DFT results

SmBCO (Sm123) by DFT (r2SCAN) → plasma frequency 2.17 eV, rms Fermi velocity 3.49 ×10⁵ m/s, resistivity times mean free path 38.5 ×10⁻¹⁶ Ω m², lowest plasma frequency 0.52 eV, highest plasma frequency 3.27 eV, resistivity times mean free path along best axis 18.1 ×10⁻¹⁶ Ω m²
Rb2Te2 (P-62m, no. 189) by r2SCAN+rVV10 → mean Bader basin volume (Rb) 31.7 Å³, mean Bader basin volume (Te) 55.9 Å³
Ag5SF5 (C2/m, no. 12) by DFT (r2SCAN) → field gradient Vzz (S) -7.65 ×10²¹ V/m², field gradient's asymmetry (S) 0.64, quadrupole coupling size (S) 12.8 MHz, highest NQR line (S) 6.83 MHz
TiNbCu (P21/m) by DFT (r2SCAN) → quadrupole coupling size (Nb) 69.2 MHz, highest NQR line (Nb) 11.5 MHz, field gradient Vzz (Cu) 2.78 ×10²¹ V/m², field gradient's asymmetry (Cu) 0.41, quadrupole coupling size (Cu) 14.8 MHz, highest NQR line (Cu) 7.60 MHz
HfPdAl (P-62c) by DFT (r2SCAN) → absorption of a small sphere in water (400 to 700 nm) 14 μm²/μm³, absorption of a small sphere in water (700 to 1350 nm) 3.8 μm²/μm³
Ga2Al2Sn (P4/mbm, no. 127) by DFT (r2SCAN) → states at Fermi level with spin-orbit coupling 0.40 per eV per atom
BaMg5Bi4 (P-3m1, no. 164) by r2SCAN+rVV10 → electron mass (in the ab plane) 0.25 m_e, electron mass (along c) 0.63 m_e
Sc4RhIn3 (P4/mmm, no. 123) by DFT (r2SCAN) → log moment slope with log volume 0.64, hydrostatic bulk modulus 81.7 GPa
Ca3RhIn (Fmmm) by DFT (r2SCAN) → reflectance (450 nm) 49 %, reflectance (550 nm) 58 %, reflectance (633 nm) 62 %, reflectance (650 nm) 62 %
La2Y3Mg2 (Cmmm) by DFT (r2SCAN) → states at the Fermi level 0.95 per eV per atom
LaCu2In4 (Pnma, no. 62) by DFT (r2SCAN) → mean Bader charge (La) 1.36 e, mean Bader charge (Cu) -0.50 e, mean Bader charge (In) -0.09 e
TlIO2F2 (Pca21, no. 29) by DFT (r2SCAN) → formation energy -1.15 eV per atom
Bi4CdSe7 (P-3m1, no. 164) by r2SCAN+rVV10 → nearest neighbours (Bi–Se) 2.84 Å, nearest neighbours (Cd–Se) 2.84 Å
Ti2Rh (Cmcm) by DFT (r2SCAN) → absorption of a small sphere in water (400 to 700 nm) 13 μm²/μm³, absorption of a small sphere in water (700 to 1350 nm) 3.4 μm²/μm³
PdP2 (palladium diphosphide) (Pa-3, no. 205) by hybrid DFT (HSE06) → calculated band gap 0.37 eV [lab value: PdP2 (C2/c): band gap 0.65 eV]
KYTeSe (R3m, no. 160) by r2SCAN+rVV10 → mean electron effective mass 0.53 electron masses